First-principles data

When the rough (110) surface of CsCl-type NiAl with 0.5 ML of self-adatoms on random lattice sites (average of 2 samples, 93 Å² surface supercell) is calculated with PBEsol + Boltzmann transport (remark: the same calculation in r2SCAN missed its lab check on pure metals), the diffuse scattering fraction 1 - p (0 for specular scattering) is 0.731, the surface-scattering contribution to the resistivity–thickness product per surface, thick-film limit, averaged over current directions is 10.06 μΩ cm nm, the (ρ − ρ_bulk)·d per surface of a thick film, current parallel to [001] is 7.69 μΩ cm nm and the (ρ − ρ_bulk)·d per surface of a thick film, current parallel to [1-10] is 12.45 μΩ cm nm.

We ran LAK + Boltzmann transport on fcc Ir(100) with one adsorbed C atom per cell (118 Å² surface cell) (remark: the same calculation in r2SCAN missed its lab check) and found that its diffuse scattering fraction 1 - p (0 for specular scattering) is 0.416, its excess resistivity × film thickness per surface, thick-film limit is 3.13 μΩ cm nm, its diffuse scattering cross-section per defect, σ_diff is 17.8 Å² and its defect contribution to resistivity times film thickness, relative to the clean surface and normalized to 1 defect/nm² is 1.33 μΩ cm nm.

When clean, flat fcc Rh(331) surface ((1×1) surface cell) is calculated with PBEsol + Boltzmann transport (remark: the same calculation in r2SCAN missed its lab check), the diffuse scattering fraction 1 - p (0 for specular scattering) is 0.855, the surface-scattering contribution to the resistivity–thickness product per surface, thick-film limit, averaged over current directions is 4.93 μΩ cm nm, the (ρ − ρ_bulk)·d per surface of a thick film, current parallel to [1-10] is 3.38 μΩ cm nm, the (ρ − ρ_bulk)·d per surface of a thick film, current parallel to [11-6] is 6.48 μΩ cm nm, the drift-momentum loss fraction 1 − p on electron scattering, as calculated before relaxation (specular = 0) is 0.821 and the surface-scattering contribution to the resistivity–thickness product per surface, thick-film limit, for fully diffuse scattering (p = 0) is 5.77 μΩ cm nm.

We ran r2SCAN + Boltzmann transport on D022 Al3Hf(112) with a flat, clean surface (116 Å² surface cell) (remark: this method missed its lab check on pure metals) and found that its diffuse scattering fraction 1 - p (0 for specular scattering) is 0.705, its surface-scattering contribution to the resistivity–thickness product per surface, thick-film limit, averaged over current directions is 18.68 μΩ cm nm, its (ρ − ρ_bulk)·d per surface of a thick film, current parallel to [11-1] is 20.45 μΩ cm nm, its (ρ − ρ_bulk)·d per surface of a thick film, current parallel to [1-10] is 16.84 μΩ cm nm, its drift-momentum loss fraction 1 − p on electron scattering, as calculated before relaxation (specular = 0) is 0.701 and its surface-scattering contribution to the resistivity–thickness product per surface, thick-film limit, for fully diffuse scattering (p = 0) is 26.51 μΩ cm nm.

We ran PBEsol + Boltzmann transport on clean, flat fcc Cu(100) surface (surface cell area 102 Å²) (remark: the same calculation in r2SCAN missed its lab check) and found that its diffuse scattering fraction 1 - p (0 for specular scattering) is 0.006, its excess resistivity × film thickness per surface, thick-film limit is 0.07 μΩ cm nm, its drift-momentum loss fraction 1 − p on electron scattering, as calculated before relaxation (specular = 0) is 0.004 and its surface-scattering contribution to the resistivity–thickness product per surface, thick-film limit, for fully diffuse scattering (p = 0) is 11.47 μΩ cm nm.

We ran r2SCAN + Boltzmann transport on Al-terminated L12 Al3Sc(100) with one adsorbed H atom per cell (surface cell area 134 Å²) (remark: this method missed its lab check on pure metals) and found that its diffuse scattering fraction 1 - p (0 for specular scattering) is 0.115, its excess resistivity × film thickness per surface, thick-film limit is 3.08 μΩ cm nm, its diffuse scattering cross-section per defect, σ_diff is 12.9 Å² and its defect contribution to resistivity times film thickness, relative to the clean surface and normalized to 1 defect/nm² is 3.45 μΩ cm nm.

We ran PBEsol + Boltzmann transport on F/NiSi(010), MnP-type substrate, F coverage of 7.9 atoms/nm² after random deposition and anneal (average of 2 samples, 114 Å² surface supercell) (remark: the same calculation in r2SCAN missed its lab check on pure metals) and found that its diffuse scattering fraction 1 - p (0 for specular scattering) is 0.778, its surface-scattering contribution to the resistivity–thickness product per surface, thick-film limit, averaged over current directions is 16.91 μΩ cm nm, its (ρ − ρ_bulk)·d per surface of a thick film, current parallel to [100] is 13.29 μΩ cm nm and its (ρ − ρ_bulk)·d per surface of a thick film, current parallel to [001] is 20.52 μΩ cm nm.

When N-adsorbed hcp Ru(10-11) surface with one N adatom per surface cell (cleavage plane chosen to leave the surface layer 0.34 Å above the adjacent layer, periodic surface cell of 105 Å²) is calculated with r2SCAN + Boltzmann transport (remark: this method missed its lab check), the diffuse scattering fraction 1 - p (0 for specular scattering) is 0.675, the surface-scattering contribution to the resistivity–thickness product per surface, thick-film limit, averaged over current directions is 6.09 μΩ cm nm, the (ρ − ρ_bulk)·d per surface of a thick film, current parallel to [1-210] is 5.60 μΩ cm nm, the (ρ − ρ_bulk)·d per surface of a thick film, current parallel to [10-1-2] is 6.58 μΩ cm nm, the diffuse scattering cross-section per defect, σ_diff is 16.1 Å² and the defect contribution to resistivity times film thickness, relative to the clean surface and normalized to 1 defect/nm² is 1.45 μΩ cm nm.